We ran r²SCAN molecular dynamics on one impact of a neutral 25 eV Ar atom on Si(100)-(2×1), with one H on each dimer atom, after adding 5.1 HCl per nm² (polar angle 0°, aim 0.1 Å from highest Si, trajectory clearing Cl at 1.1 Å above the top by 1.65 Å and Si at the top by 0.10 Å, T_slab = 0 K) (remark: not checked against measurements; one trajectory, not a mean) and found that its rotational and vibrational kinetic energy of the SiCl2 ejected from the front (as it comes clear) is 0.72 eV.